Computed values

hybrid DFT (HSE06) run on O vacancy near the interface of HfO2/SiO2 on Si(001) (model 2), located 0.3 Å into the amorphous HfO2 film from interface 3, the second SiO2/HfO2 interface, bonded to 3 Hf atoms (remark: one site in one model; shallow levels aren't counted; the defect moves or rebonds away from this site; a lower structure may be missing) finished: stable charge across the gap of Si = 2 e
HISS run on regular Si atom (as a self-trapping site) near the interface of SiO2 on Si(001) (model 4), 1.9 Å from interface 1 in a-SiO2, coordinated by 4 O (remark: one site in one model; shallow levels aren't counted) finished: stable charge across the gap of Si = 0.00 e
HISS run on regular Si-Si bond with 2 added F atoms near the Si4O5N2/Si(001) interface, d_int = 0.1 Å (in a-Si4O5N2, from interface #2) (remark: one site in one model; shallow levels aren't counted) finished: stable charge across the gap of Si = 0.00 e
DFT (r2SCAN) run on P incorporated in place of trivalent Si (bonded to three Si) near the interface of the Al2O3/Si(001) stack, depth 0.6 Å in the Si, lower (001) face against Al2O3, interface 2 (remark: one site in one model; shallow levels aren't counted) finished: stable charge across the gap of Si = 0.00 e